| compound | system | theory | remark | W 4f7/2 core-electron binding energy (CEBE) from E_F on a scale anchored to one measured line [eV] | tungsten 4f7/2 core-electron binding energy shift (ΔCEBE) from the same level in the substrate [eV] | initial-state component of the W 4f7/2 binding energy shift with respect to the substrate line [eV] | final-state relaxation term in BE(W 4f7/2) − BE(substrate W 4f7/2) [eV] |
|---|---|---|---|---|---|---|---|
| bare W(110) | surface W atom (bonded to 10 W, and to O and N of the adsorbate; 0.1 Å above the adsorbate-free surface's top heavy atom) beside reacted N2O (split into N2 (on W) and O (on W)), coverage 0.88 per nm² | r2SCAN ΔSCF on r2SCAN+rVV10 geometries | its lab check passed, but had no case like this; other products may be lower | 31.86 | 0.47 | 0.63 | -0.16 |